Simulation summary

* cubic CrLaO6RaTi (No. 216): r²SCAN+U electron density of states mass 2.2 m_e, effective density of conduction states at 300 K 8e+19 per cm³, distance to the next conduction band of its spin 0.32 eV, hole mass 3.5 m_e, hole density of states mass 4.3 m_e, effective density of valence states at 300 K 2.3e+20 per cm³
* Ba2TmCu3O6 (P4/mmm): r²SCAN shifted to the HSE06 gap (remark: 4f levels left out) calculated onset above band gap 0.69 eV, onset of direct absorption at 10 per μm 3.72 eV, direct absorption at 589 nm 0.00 per μm, efficiency of an ideal solar cell 0.5 μm thick by direct absorption 2.1 %
* hexagonal Al6ScTi (No. 187): r2SCAN reflectance (450 nm) 57 %, reflectance (550 nm) 57 %, reflectance (633 nm) 57 %, reflectance (650 nm) 56 %
* tetragonal Ni9Sb2Sc (No. 123): r2SCAN nearest neighbours (Ni–Ni) 2.57 Å, nearest neighbours (Ni–Sb) 2.57 Å, nearest neighbours (Sc–Ni) 2.61 Å